Computed values

We ran SevenNet-l3i5+D3(BJ) (machine-learned potential) on KBiO2 (space group P4mm, No. 99) (remark: doubtful: it relaxed to a cell whose proportions differ from the given one's by over 8%) and found that its lowest optical phonon frequency at Γ (imaginary shown as negative) is 146.0 cm^-1.
When ZrSi2O6 (space group C222) (+1.2% biaxial strain in the (001) plane) is calculated with DFT (PBE) (remark: doubtful), the hole conductivity effective mass (directional harmonic mean) is 2.004 m₀.